DFT-r2SCAN gives niobium mononitride [#225] (under [100] uniaxial compressive stress) (remark: in r2SCAN the structure is unstable, or nearly so, even before it's strained) a Nb-N bond length (most elongated or least shortened bond) under a compressive strain of 26.5% of 2.648 Å, a Nb-N bond length (most elongated or least shortened bond) under a compressive strain of 27% of 2.696 Å and a Nb-N bond length (most elongated or least shortened bond) under a compressive strain of 28% of 2.731 Å.